Calculated properties

* TaSbO [P21/c]: DFT-PBEsol near-Fermi-level density of states (DOS, window half-width ≈ 0.4 eV) 0.486 states/eV per atom
* hexagonal CuS: PBE+D3(BJ) near-Fermi-level density of states (DOS, window half-width ≈ 0.4 eV) 0.304 states/eV per atom
* HfZr₃Cu₂ [P2/m, no. 10], +1.5% [001]/[010] shear strain: DFT (r2SCAN) near-Fermi-level density of states (DOS, window half-width ≈ 0.4 eV) 0.613 states/eV per atom
* Y-123 (YBa₂Cu₃O₇), +0.5% (001) biaxial strain: DFT (r2SCAN) near-Fermi-level density of states (DOS, window half-width ≈ 0.4 eV) 0.254 states/eV per atom, strain-induced change in total energy 0.651 meV atom⁻¹, mean in-plane stress (negative in compression) 1.571 GPa